DFT results

Mg14SnBi in Amm2 | r²SCAN | maximum ρλ over the transport axes 16.9 ×10⁻¹⁶ Ω m²
HfTe in Pnma | r²SCAN | real relative permittivity (n² − k²) at 633 nm 7.3 | absorptive part ε_2 of the complex permittivity for 633 nm light 14
CsTl in Fddd | r2SCAN shifted to the HSE06 gap | refractive index extrapolated to infinite wavelength 4.11 | high-frequency dielectric constant ε_∞ 16.9 | refractive index at 589 nm 2.69 | optical birefringence (λ → ∞) 0.899 | birefringence at 589 nm 0.468 | direct-transition absorption onset at α = 1 × 10⁴ cm⁻¹ 0.65 eV
β-Pb3V2O8 | r2SCAN shifted to the HSE06 gap | refractive index at 589 nm for light polarized at 13° to a 2.27 | refractive index n along [010] at λ = 589 nm 2.29 | RI at 589 nm (37° from the c axis) 2.38
Ca2FeAl2Si3O13 in P21/m | r2SCAN+U | nearest-neighbour bond length d(Si–O) 1.58 angstrom | nearest-neighbour bond length d(Al–O) 1.82 angstrom | nearest-neighbour bond length d(Fe–O) 1.92 angstrom | nearest-neighbour bond length d(Ca–O) 2.22 angstrom
USe2Cl in Cmcm | r2SCAN+rVV10 | net magnetic moment μ 0.0 Bohr magnetons per atom
AgCuF5 in P-1 | r2SCAN + spin-orbit coupling | local orbital moment on Ag with [1 −0.04 −0.06] as the spin quantisation axis 0.013 μ_B | local orbital moment on Cu with [1 −0.04 −0.06] as the spin quantisation axis 0.046 μ_B | local orbital moment on Ag with [0.81 1 0.80] as the spin quantisation axis 0.022 μ_B | local orbital moment on Cu with [0.81 1 0.80] as the spin quantisation axis 0.060 μ_B
AgCrTe4 in P2/m | r2SCAN+rVV10 | fractional change in magnetic moment per fractional change in volume 0.48 | B 34.6 GPa
Pb4PoS3 in Amm2 | r2SCAN+rVV10 | effective mass of holes in the a direction 0.12 m₀ | hole effective mass along [001] 0.15 m₀ | b-axis hole mass m_h,b 0.52 m₀
Ac3NpP2N8 in P-3m1 | r²SCAN | CBM effective mass 3.60 m₀
Rb2CrF6 in Fm-3m | r2SCAN+U | bulk elastic modulus 21 GPa
MgHgSn2As4 in I-4 | r2SCAN+rVV10 | centroid of the occupied As 4s PDOS (E_VBM = 0) -10.67 eV | occupation n_4p per As atom 4.0 | centroid of the occupied As 4p PDOS (E_VBM = 0) -2.48 eV